Simulation summary

the reaction Al(CH3)3* → Al(CH3)2* + CH3* on Rh(211) precovered with 1.7 hfac per nm² (1.78 nm² cell, hfac: hexafluoroacetylacetonate) was studied in r²SCAN+rVV10//rev-vdW-DF2 (remark: the same calculation in rev-vdW-DF2 missed its lab check on clean surfaces' barriers; the layer rearranges into a higher form than its reference, and a lower one may exist; an adsorbed state may be short-lived; it may split as it lands; the layer has a lower arrangement that the search missed; the search may have missed a lower arrangement of the layer; the slab's lower magnetic state isn't used), where its transition-state energy relative to the adsorbed reactant equals 0.63 eV.

Within DLPNO-CCSD(T)/CBS//B3LYP-D4 plus ωB97M-V/SMD solvation with no outer waters and a literature proton hydration energy, the reaction [As(HPO4)(OH)4]⁻(aq) ⇌ [AsO2(HPO4)(OH)]²⁻(aq) + H2O + H⁺(aq) (ligand, in any protonation state: phosphate) (remark: the same calculation in ωB97M-V/SMD missed its lab check; the method's mean absolute error on like measurements is 4.4 log units) is found to have a −log₁₀ Ka (T = 25 °C) of 0.7.

Titanium at the aluminum position (Ti_Al) in AlGa7As8 [F-43m] (alloy with an ordered atomic arrangement) was studied in r2SCAN meta-GGA, where its titanium Bader net charge at a total defect charge of +1 equals 1.55 e, its titanium Bader net charge at a total defect charge of 0 equals 1.46 e and its titanium Bader net charge at a total defect charge of -1 equals 1.29 e.

An ordered monolayer of the thiol C6HF5S (R-SH → RS* + H*, R = pentafluorophenyl, H* on a surface anion) on bare wurtzite ZnO(10-10) (2.98 molecules per nm², 1 per cell) was studied in rev-vdW-DF2 (remark: not checked against measurements), where its energy change per molecule on reaction of the gas with the uncoated surface (negative if energy is released) equals -2.25 eV and its area-normalised energy of reaction between the uncoated substrate and the vapour (negative when exothermic) equals -6.7 eV/nm².

Within r2SCAN meta-GGA, interstitial W in rutile MgF2 [P42/mnm] is found to have a tungsten Bader net charge at a total defect charge of +5 of 3.15 e, a tungsten Bader net charge at a total defect charge of +4 of 2.69 e, a tungsten Bader net charge at a total defect charge of +3 of 2.16 e, a tungsten Bader net charge at a total defect charge of +2 of 1.44 e, a tungsten Bader net charge at a total defect charge of +1 of 0.80 e and a tungsten Bader net charge at a total defect charge of 0 of 0.16 e.

hafnium on the aluminum site near the interface of a-HfO2 on a-Al2O3 (5-coordinated site (all O) in amorphous Al2O3, 2.1 Å away from interface 1) was studied in HISS (remark: one site in one model; shallow levels aren't counted), where its thermodynamically stable charge state with EF at the valence band maximum of amorphous HfO2 equals 1 e and its stable charge q with the Fermi energy at the amorphous HfO2 conduction-band edge equals 0.00 e.

the reaction Ni(iPr-dad)2(g) + 25/2 O2(g) → Ni(s) + 12 CO2(g) + 4 HCN(g) + 13 H2(g) + H2O(g) (iPr-dad: 1,4-diisopropyl-1,4-diazabutadiene) was studied in optB88-vdW//rev-vdW-DF2 (remark: this method missed its lab check, putting depositions too far uphill), where its ΔE_elec of reaction equals -40.18 eV, its reaction Gibbs energy at 200 °C with all gaseous species at partial pressures of 1 bar equals -53.12 eV, its reaction Gibbs energy at 300 °C with all gaseous species at partial pressures of 1 bar equals -55.28 eV and its reaction Gibbs energy at 400 °C with all gaseous species at partial pressures of 1 bar equals -57.48 eV.

Within r²SCAN with a full core hole, an O atom (neighbours Zn at 1.95 Å (which has 4 O), Zn at 1.98 Å (4 O), In at 2.13 Å (5 O), Zn at 2.21 Å (4 O); 2.35 Å from the defect) at an O vacancy (charge +2; the missing O was bonded to 2 In and 2 Zn; nearest metals In at 2.2 Å, Zn at 2.5 Å, Zn at 2.5 Å, Zn at 2.9 Å and Zn at 3.2 Å) in amorphous mixed oxide of indium, gallium and zinc in the atomic proportions 5:1:6 (broadened by 1 eV, energy scale aligned to the experimental peak of ZnO) (remark: not checked against measurements; a learned potential made the glass; includes a lasting rearrangement of the glass) is found to have an absolute height of the 1st of 2 peaks in the oxygen K-edge absorption spectrum of 1.44 Mb and an O K-edge XAS peak cross-section (peak 2 of 2) of 0.49 Mb.

Within r²SCAN+rVV10, (In, F) co-substituted perovskite SrHfO3 (1 In on Hf sites and 1 F on O sites per 8 formula units) (zero-stress geometry in P1, lowest-energy atomic arrangement found, axes chosen so that apc ≤ bpc ≤ cpc) (remark: not checked against measurements; includes local shifts around the defects) is found to have a polar displacement parallel to a averaged over hafnium sites of 0.001 angstrom, an average Hf polar off-centering along b of 0.005 angstrom, a mean Hf polar displacement along the c axis of 0.017 angstrom and an ionic polarisation using formal charges of 1.4 μC/cm2.

An O atom (bonded to 1 In, 1 Ga and 2 Zn; 2.79 Å from the defect) at interstitial H (charge -1; as H on metal; nearest metals Zn at 1.7 Å, Zn at 1.9 Å, Zn at 2.0 Å, Zn at 3.1 Å and Zn at 3.4 Å) in amorphous mixed oxide of indium, gallium and zinc in the atomic proportions 1:3:6 was studied in HSE06 on r²SCAN geometries (remark: such values missed their lab check; a learned potential made the glass; usually not the lowest form at this charge; includes a lasting rearrangement of the glass), where its NQCC C_Q for ¹⁷O equals -2.84 MHz.

Within HSE06 hybrid DFT, a silicon–tellurium defect pair (Si_Ga–Te_P) in zincblende GaP (charge +1, spin 1/2, about C3v symmetry, nucleus: Si with 3 P at 2.24 Å and 1 Te at 2.87 Å, part of the defect and with the most spin) (remark: this charge is never the stable one; the isotropic part lacks core polarization) is found to have a ²⁹Si A-tensor principal component of least magnitude of -181 MHz, a ²⁹Si A-tensor principal component of second-largest magnitude of -181 MHz and a largest-magnitude principal component of A(²⁹Si) of -321 MHz.

Within HSE06 hybrid DFT, a substitutional mercury impurity (Hg_Ge) in diamond-cubic Ge [Fd-3m] (at the measured lattice, charge 0, spin 1, about C3v symmetry, nucleus: Ge with 4 Ge at 2.44 to 2.46 Å, 4.01 Å from the atom with the most spin, mean of 6 alike) (remark: the ground state is unsure; probably depends on the cell's size; sensitive to the k-mesh; the isotropic part lacks core polarization) is found to have a smallest-magnitude principal value of the ⁷³Ge hyperfine tensor of 0.49 MHz, a ⁷³Ge A-tensor principal component (second largest in magnitude) of 0.82 MHz and a largest-magnitude principal value of the ⁷³Ge hyperfine tensor of -2.44 MHz.

The etch step (*GeH)(*Si)2Si(OH) + HBr(g) → (*GeH)(*Si)SiBr(OH) + *SiH (HBr breaking the Si-Si back bond) on Si0.5Ge0.5(100) terminated by Si(OH)–Ge(H) dimers, on alternate sides of the row (before the step the site Si has bonds of 1.66 (to O), 2.35 and 2.37 (to Si) and 2.47 Å (to Ge), 1.22 nm² slab cell) was studied in RPBE//r²SCAN+rVV10 (remark: not checked against measurements; one random arrangement of the alloy; other bonds change too), where its energy of reaction, separated reactants to product equals 0.05 eV.

Within DD-r²SCAN, a vacancy–hydrogen defect pair (V_C–H_i) in 4H-SiC [P6_3mc] (hexagonal C site, spin moment 0 μB in charge state +3 and 1 μB in charge state +2, metastable in charge state +3) (remark: one charge is never the lowest (negative U); one vibration describes it poorly; such values missed their lab check) is found to have a Huang–Rhys factor on the q = +3 potential energy surface, starting from the q = +2 structure of 11, an effective harmonic phonon energy of the q = +3 potential energy curve in the +3/+2 configuration coordinate diagram of 59 meV, a Huang–Rhys factor on the q = +2 potential energy surface, starting from the q = +3 structure of 6.0 and an effective harmonic phonon energy of the q = +2 potential energy curve in the +3/+2 configuration coordinate diagram of 132 meV.

An O atom (neighbours Ga at 1.90 Å (which has 3 O), Ga at 1.90 Å (4 O), In at 2.18 Å (5 O), In at 2.53 Å (6 O); 3.23 Å from the defect) at an O vacancy with one H 3.4 Å away (charge 0; as H on metal; the missing O was bonded to 1 Ga and 3 Zn; the metals nearest to the vacant site are Zn at 1.7 Å, Ga at 1.8 Å, Zn at 2.0 Å, In at 3.2 Å and Ga at 3.5 Å) in amorphous mixed oxide of indium, gallium and zinc in the atomic proportions 3:2:1 was studied in HSE06 on r²SCAN geometries (remark: a learned potential made the glass; this form is never the stable one in HSE06), where its s-like net spin within the atom's PAW radius equals 0.004 electrons and its p-orbital spin population in the atom's PAW sphere equals 0.061 electrons.

the reaction Si2Cl6* → 2 SiCl3* on Si-terminated PtSi(011) (axes b < a < c) precovered with 3.8 PF3 per nm² (surface cell area 1.58 nm²) was studied in harmonic transition-state theory on optB88-vdW//rev-vdW-DF2 (remark: the same calculation in rev-vdW-DF2 missed its lab check on clean surfaces' barriers; the layer has a lower arrangement that the search missed; the surface itself rearranges; only an estimate, as no saddle converged; may be too fast, as any rise to the separated fragments isn't counted), where its base-10 logarithm of the forward reaction rate constant in s⁻¹ at 200 °C equals 1.6, its base-10 logarithm of the forward reaction rate constant in s⁻¹ at 300 °C equals 3.3, its base-10 logarithm of the forward reaction rate constant in s⁻¹ at 400 °C equals 4.5 and its log10(sr) at 300 °C, with sr the reactive sticking coefficient without blocking by the layer equals -7.9.

Within r²SCAN+rVV10//rev-vdW-DF2, the reaction CCCH2CH2C(O)O* + O* → CCCH2CHC(O)O* + OH* on the Ir(100) surface (remark: the same calculation in rev-vdW-DF2 missed its lab check; the barrier may be too low, as DFT didn't follow the whole path) is found to have an activation energy relative to the separately adsorbed reactants of 1.26 eV.

A calcium–hafnium defect pair (Ca_Al–Hf_Al) in alpha-Al2O3 (charge +1, spin 1/2, about C1 symmetry, nucleus: Al with 6 O at 1.84 to 1.97 Å, 1.87 Å from the atom with the most spin) was studied in r²SCAN on HSE06 geometries, where its e²qQ/h of ²⁷Al equals 1.29 MHz and its Voronoi spin population of the atom equals -0.004 electrons.

the dissociation of adsorbed Pt(CH3) into adsorbed Pt(CH2) and H on Pt(111) was studied in harmonic transition-state theory on optB88-vdW//rev-vdW-DF2 (remark: the same calculation in rev-vdW-DF2 missed its lab check on barriers; the barrier may be too low, as DFT didn't follow the whole path), where its base-10 logarithm of the forward reaction rate constant in s⁻¹ at 200 °C equals 4.1, its base-10 logarithm of the forward reaction rate constant in s⁻¹ at 300 °C equals 5.5, its base-10 logarithm of the forward reaction rate constant in s⁻¹ at 400 °C equals 6.5 and its common logarithm of the rate constant of the back reaction in s⁻¹ per site, at 300 °C and unit coverages equals 6.6.

Vanadium at the tin position in rutile SnO2 [P4_2/mnm] (μ_tot(q = +2) = 1 μB, μ_tot(q = +1) = 0 μB) was studied in HISS, where its generalized coordinate change ΔQ, charge states +2/+1 equals 3.98 amu^½ Å and its largest atom displacement on changing charge state, +2/+1 equals 0.28 angstrom.

Within RPBE on r²SCAN geometries, one impact of a neutral 5 eV Cl atom on amorphous SiO2 with 1.4 free OH per nm² (incident along the normal, on a line that passes 0.34 Å from O 0.6 Å below the top and 1.46 Å from Si 1.2 Å below the top, slab at 0 K, at the moment of the greatest force on the projectile) (remark: not checked against measurements; one trajectory, not a mean; a learned potential made the glass) is found to have a potential energy relative to the slab at rest and the projectile at infinity of 2.04 eV.

a Pca2_1 Hf0.5Zr0.5O2(001) ferroelectric capacitor with RuAl(110) top and bottom electrodes in short circuit (8 cation planes thick, ordered alloy, CsCl-type RuAl strained to fit the film, abrupt single-domain model, polarization counted from cubic fluorite, with 1/2 O removed and 1/2 N added for each outermost cation at its top interface, polarized toward the top interface, at the interface that the polarization points toward) was studied in r²SCAN+rVV10 (remark: not checked against measurements), where its N(film)–Al(electrode) contacts per unit interface area equals 3.8 per nm², its minimum N(film)–Al(electrode) interatomic distance d_min equals 1.93 angstrom, its average N(film)–Al(electrode) bond length equals 1.93 angstrom, its O(film)–Al(electrode) contacts per unit interface area equals 1.3 per nm², its minimum O(film)–Al(electrode) interatomic distance d_min equals 1.95 angstrom and its average O(film)–Al(electrode) bond length equals 1.95 angstrom.

C2H4 at bare θ-TaN(0001) with Ta termination (molecularly adsorbed at 1.12 per nm²) was studied in r²SCAN+rVV10 (remark: the surface is metastable, as it has a lower form), where its E_def,surf equals 0.08 eV, its molecular deformation energy on adsorption equals 2.72 eV, its interaction term of the adsorption energy, with adsorbate and surface in their deformed geometries equals -5.72 eV, its E_ads,nl (nonlocal dispersion part of the adsorption energy) equals -0.32 eV, its ΔZPE of adsorption equals -0.02 eV and its harmonic wavenumber of the highest-frequency adsorbate mode equals 3052 cm⁻¹.

the reaction Si2Cl6* → 2 SiCl3* on Co/Si-terminated CoSi(100) precovered with 20.5 Co per nm² (surface cell area 1.17 nm²) was studied in optB88-vdW//rev-vdW-DF2 (remark: the same calculation in rev-vdW-DF2 missed its lab check on clean surfaces' barriers; it may split as it lands; the path may rise further; only an estimate, as no saddle converged; further bonds break past the saddle), where its transition-state energy relative to the adsorbed reactant equals 0.01 eV.